Computed values

IrCoGe$_2$ (Pmc2$_1$), keeping the RuIrGe$_2$ lattice; r2SCAN+rVV10; magnetic moment per atom: 0.18 μB/atom
InNi$_4$Ge$_3$ (Im$\bar{3}$m), keeping the Ni$_4$AlGe$_3$ lattice; DFT (PBEsol); magnetic moment per atom: 0.00 μB/atom
FeTa$_5$ (P4/mmm), under biaxial strain of -1.2% in the (100) plane; DFT (r2SCAN); magnetic moment per atom: 0.10 μB/atom
AuCuDy$_2$ (Fm$\bar{3}$m); r2SCAN+SOC; magnetic moment per atom: 2.40 μB/atom
NbWMoO9 (P3m1); vdW-DF2; magnetic moment per atom: 0.00 μB/atom
CoAlGe (P4/nmm); DFT (r2SCAN); magnetic moment per atom: 0.19 μB/atom
VCu4 (C2/m); HISS (remark: not the ground state); magnetic moment per atom: 0.00 μB/atom
Fe$_2$TlNaTe$_4$ (C2); mTASK; magnetic moment per atom: 0.00 μB/atom